First-principles data

HSE run on O vacancy near the interface of m-HfO2(001) on a-SiO2, 2.5 Å into the monoclinic HfO2 from interface 1, total charge 0, reaction: among the atoms of the O vacancy + H2, a step that breaks Hf-H and forms Hf-H and Hf-H (remark: one path at one site in one model; the path dips below its end; the products have a lower arrangement; not checked against measurements) finished: final-state energy relative to the isolated neutral site and gas-phase H2 = -0.66 eV
HSE run on O vacancy near the interface of a-Al2O3 on In2O3(001) in the bixbyite (Ia-3) structure, 1.9 Å into the amorphous Al2O3 from interface 2, total charge 0, reaction: the O vacancy + H2 → 2 H on its cations (remark: one path at one site in one model; may include a change elsewhere in the stack; not checked against measurements) finished: final-state energy relative to the isolated neutral site and gas-phase H2 = -0.80 eV
RPBE run on O vacancy near the amorphous HfO2/amorphous InGaZnO4 interface, 1.1 Å into the amorphous HfO2 from interface 1, total charge 0, reaction: the O vacancy + H2 → 2 H on its cations (remark: one path at one site in one model; may include a change elsewhere in the stack; not checked against measurements) finished: final-state energy relative to the isolated neutral site and gas-phase H2 = -0.72 eV
HSE run on an O vacancy near the interface of amorphous SiO2 on amorphous InGaZnO4, 3.1 Å into the amorphous InGaZnO4 from interface 2, total charge 0, reaction: the O vacancy + H2 → 2 H on its cations (remark: one path at one site in one model; an end point may not be fully relaxed; the path dips below its end; not checked against measurements) finished: final-state energy relative to the isolated neutral site and gas-phase H2 = 0.30 eV
r²SCAN+rVV10 run on an O vacancy near the interface of amorphous Al2O3 on amorphous InGa3Zn2O8, 0.4 Å into the amorphous Al2O3 from interface 2, total charge 0, reaction: among the atoms of the O vacancy + H2, a step that breaks Ga-H, Zn-O, Zn-O, O-Al and O-H and forms Ga-H, Zn-O, Zn-O, O-Al, Al-H, Al-O and Al-H (remark: one path at one site in one model; not checked against measurements) finished: final-state energy relative to the isolated neutral site and gas-phase H2 = -0.23 eV
RPBE run on O vacancy near the amorphous Al2O3/amorphous In3GaZn2O8 interface, 0.6 Å into the amorphous In3GaZn2O8 from interface 2, total charge 0, reaction: the O vacancy + H2 → 2 H on its cations (remark: one path at one site in one model; the products have a lower arrangement; not checked against measurements) finished: final-state energy relative to the isolated neutral site and gas-phase H2 = 0.66 eV
r²SCAN+rVV10 run on regular Ga-O bond near the interface of amorphous Al2O3 on β-Ga2O3(-201), 1.8 Å into the β-Ga2O3 from interface 1, total charge 0, reaction: Ga-O + H2 → Ga-H + H-O (remark: one path at one site in one model; an end point may not be fully relaxed; the products have a lower arrangement; not checked against measurements) finished: final-state energy relative to the isolated neutral site and gas-phase H2 = 3.01 eV